reaction ZrHCpCl2* → ZrCpCl2* + H* on Al-terminated D023-ZrAl3(110) by harmonic transition-state theory on rev-vdW-DF2 (remark: this method missed its lab check on barriers) => log10 k$_{fwd}$ (s⁻¹) at 200 °C 9.3, log10 k$_{fwd}$ (s⁻¹) at 300 °C 10.0, log10 k$_{fwd}$ (s⁻¹) at 400 °C 10.5, lg(k$_{rev}$/s⁻¹) at 300 °C, site-normalised, unit coverages 10.8
α-cristobalite SiO2(101) with 4.9 single silanols per nm², reaction O-Sn(tBu)(NMe2)2* + NH3 → O-Sn(tBu)(NH2)(NMe2)* + HNMe2 (co-reactant's ligand exchange; following O-H* + Sn(tBu)(NMe2)3 → O-Sn(tBu)(NMe2)2* + HNMe2; the grafted Sn is bonded to one O of the surface), 1.63 nm² cell by rev-vdW-DF2//r2SCAN+rVV10 (remark: r2SCAN+rVV10 missed its lab check on barriers; a lower path may exist) => ΔE‡ relative to the adsorbed reactants 0.82 eV, ΔE‡ relative to separated reactants 0.18 eV, E(TS) − E(adsorbed products) 0.57 eV